DFT results

Crystal & Symmetry & Method & Remark & Result \\
\hline
Ni$_{8}$Ga$_{2}$P (nickel gallium phosphide) & Immm & r²SCAN & - & 450 nm reflectance 50 %; 550 nm reflectance 56 %; 633 nm reflectance 60 %; 650 nm reflectance 61 % \\
K$_{3}$Na$_{3}$Nb$_{8}$O$_{35}$P$_{5}$ & R32 & r²SCAN & - & net spin moment 0.02 μB per atom \\
ScRuSn & Cmcm & r²SCAN & - & color coordinate L* 77; a* value -1; b* (CIELAB color) 0.00; chroma in the CIE L*a*b* colour space 1 \\
ordered Sr$_{0.5}$Ca$_{2.5}$Mg$_{2}$ & P4/mmm & r²SCAN & - & nearest-neighbour Ca–Mg distance 3.43 Å; nearest-neighbour spacing d(Sr–Sr) 3.99 Å \\
Ca2Cr3O8 & P-1 & r²SCAN+U & - & magnetisation μ$_{0M}$ 0.46 T \\
MgMnCl$_{4}$ (magnesium manganese chloride) & R$\bar{3}$m & r²SCAN+U+rVV10 & - & mean Bader effective charge Q$_{B}$ of Mg 1.74 e; mean Bader effective charge Q$_{B}$ of Mn 1.45 e; mean Bader effective charge Q$_{B}$ of Cl -0.80 e \\
Y3Mg2Pd2CuAl & Amm2 & r²SCAN & - & mean Bader atomic volume of yttrium 16.8 Å^3; mean Bader atomic volume of magnesium 8.6 Å^3; mean Bader atomic volume of palladium 34.4 Å^3; mean Bader atomic volume of copper 33.3 Å^3; mean Bader atomic volume of aluminum 17.9 Å^3 \\
AgMn$_{4}$S$_{8}$ (silver manganese sulfide) & F$\bar{4}$3m & r²SCAN & - & magnetisation μ$_{0M}$ 0.61 T; spin polarization at E$_{F}$ 98 % \\
Ni-Ga compound NiGa$_{3}$ & Pnma & r²SCAN & - & spectral width of the hyperbolic regime 0.00 eV; average interband ε₂ between 800 and 2500 nm 39 \\
BaAgSb (barium silver antimonide) & P$\bar{6}$m2 & r²SCAN+rVV10 & - & enthalpy of formation -0.91 eV atom⁻¹ \\
Ca$_{2}$NiPd$_{3}$As$_{4}$ (calcium nickel palladium arsenide) & P$\bar{4}$m2 & r²SCAN & - & resistivity–mean free path product along the worst axis 27.2 ×10⁻¹⁶ Ω m² \\
ZnGa4Bi & C2/m & r²SCAN & - & Re(ε) at 633 nm -6.7; imaginary part of the relative permittivity at 633 nm 46 \\
HfTiN (hafnium titanium nitride) & Pmn2$_{1}$ & r²SCAN & - & interband contribution to ε$_{2}$ at 3 eV 13; interband contribution to ε$_{2}$ at 5 eV 7.3 \\
Pd-In compound Pd$_{2}$In & Pnma & r²SCAN & - & 450 nm reflectance 52 %; 550 nm reflectance 58 %; 633 nm reflectance 65 %; 650 nm reflectance 65 % \\
IrPdZnGa & P4mm & r²SCAN & - & enthalpy of formation -0.51 eV atom⁻¹ \\
BaSrPd2Al4 & Amm2 & r²SCAN & - & calculated band gap 0.00 eV \\
C$_{16}$H$_{20}$N$_{2}$O & C2 & r²SCAN+rVV10 shifted to the HSE06 gap & - & photon energy hν at the 1 per micron onset of direct absorption 4.86 eV; calculated absorption onset relative to the band gap 0.36 eV; photon energy hν at the 10 per micron onset of direct absorption 5.41 eV; α at 589 nm (direct transitions only) 0.00 per μm; η$_{max}$ of an ideal 0.5 μm thick solar cell (direct transitions only) 0.0 % \\
Sr-Al-Sn compound SrAl$_{2}$Sn$_{2}$ & I4/mmm & r²SCAN & - & color coordinate L* 81; a* value -3; b* (CIELAB color) -3; chroma in the CIE L*a*b* colour space 4 \\
V3As2O9 & P4bm & r²SCAN+U+rVV10 & - & O 2p orbital occupancy per atom 4.9; VBM-referenced center of mass of the occupied O 2p partial DOS -3.97 eV \\
C8H20N6NiS2 & P-1 & r²SCAN+rVV10 & - & E$_{hull}$ 200 meV per atom; cohesive energy of the solid 4.10 eV atom⁻¹; crystallographic density D$_{x}$ 1.66 g/cm3 \\
Na2PbInBr5 & Cmc21 & r²SCAN+rVV10 & - & nearest-neighbour Na–Br distance 2.83 Å; nearest-neighbour Pb–Br distance 2.91 Å; nearest-neighbour In–Br distance 3.04 Å \\
Li2Pd5Sn & I4/mmm & r²SCAN & - & DOS at E$_{F}$ 0.32 per eV per atom \\
Ti$_{2}$Ta$_{2}$NbC$_{5}$ (titanium tantalum niobium carbide) & R3m & r²SCAN & - & modulus of rigidity 215 GPa; tensile modulus 521 GPa; Poisson ratio 0.21; crystallographic density D$_{x}$ 9.41 g/cm3; bulk modulus under hydrostatic loading 300 GPa; universal elastic anisotropy index 0.06 \\
Ca$_{2}$CuIrN$_{2}$ (calcium copper iridium nitride) & Pmmm & r²SCAN & - & interband contribution to ε$_{2}$ at 3 eV 8.0; interband contribution to ε$_{2}$ at 5 eV 3.6 \\
ZrOSe & P4/nmm & r²SCAN + spin-orbit coupling & - & r2SCAN-calculated gap including spin-orbit effects 0.87 eV \\
SrCr$_{3}$P$_{4}$O$_{14}$ & P2$_{1}$/c & r²SCAN+U & - & enthalpy of formation -2.52 eV atom⁻¹ \\
CaTa$_{2}$F$_{11}$ (calcium tantalum fluoride) & Ibam & r²SCAN & - & principal EFG component V$_{zz}$ at the Ca site 1.39 ×10²¹ V/m²; quadrupole asymmetry parameter for calcium 0.74; magnitude of the Ca quadrupole coupling constant 1.37 MHz; Ca NQR frequency ν$_{NQR}$ (highest line) 0.276 MHz; principal EFG component V$_{zz}$ at the Ta site 20.0 ×10²¹ V/m²; quadrupole asymmetry parameter for tantalum 0.59 \\
CrB-type PtTh & - & r²SCAN & - & resistivity–mean free path product along the worst axis 15.2 ×10⁻¹⁶ Ω m² \\
Mg-Ir-Al compound Mg$_{2}$IrAl & P6$_{3}$/mmc & r²SCAN & - & Ir 5d orbital occupancy per atom 8.5; occupied Ir 5d band center relative to the Fermi level -2.69 eV; Al 3p orbital occupancy per atom 2.7; occupied Al 3p band center relative to the Fermi level -3.17 eV \\
Sr-Ag-Au-Al compound Sr$_{2}$Ag$_{2}$Au$_{4}$Al & I4/mmm & r²SCAN & - & mean Bader atomic volume of strontium 18.2 Å^3; mean Bader atomic volume of silver 23.0 Å^3; mean Bader atomic volume of gold 27.9 Å^3; mean Bader atomic volume of aluminum 7.5 Å^3 \\
FrP$_{3}$O$_{8}$ & P$\bar{3}$ & r²SCAN & - & C15 3.0 GPa \\
Rb2HoYSe4 & P2/m & HSE06 & 4f levels left out & calculated smallest direct band-gap energy E$_{g}$,dir 2.74 eV \\